revPBE predicts that TaYLi4O6 (C2, monoclinic) (+2.4% uniaxial deformation along [100]) has a calculated minimum direct energy gap of 4.143 eV.
PBEsol predicts that Zn2HfSnO6 (P21/c) (+3% biaxial strain in the (010) plane) has a calculated minimum direct energy gap of 2.012 eV.
HSE06 gives Sc3AlO6 (R3) a calculated minimum direct energy gap of 6.462 eV.
WC gives ordered Mg0.25Cd0.5Zn0.25Se (I-4, tetragonal) ((001)-plane biaxial strain: +2.4%) a calculated minimum direct energy gap of 0.954 eV.
r2SCAN gives TiBaO3 (Amm2, orthorhombic) ((100)-plane biaxial strain: +1%) a calculated minimum direct energy gap of 3.256 eV. When unstrained TiBaO3 (tetragonal, P4mm) is measured, the smallest direct gap is 3.05 eV (single crystal, 298 K, from k^2 extrapolation, optical absorption edge).
PBEsol gives Zn5MgO6 (P31m, trigonal) (biaxially strained by +2% in the (10-10) plane, cell otherwise fixed) a calculated minimum direct energy gap of 0.978 eV.
HSE06@PBE predicts that HfZrO4 (P-4m2) (+0.8% uniaxial strain along [110]) has a calculated minimum direct energy gap of 6.339 eV.
revPBE+D3(BJ) predicts that Sn3Ge3N8 (R3) has a calculated minimum direct energy gap of 0.785 eV.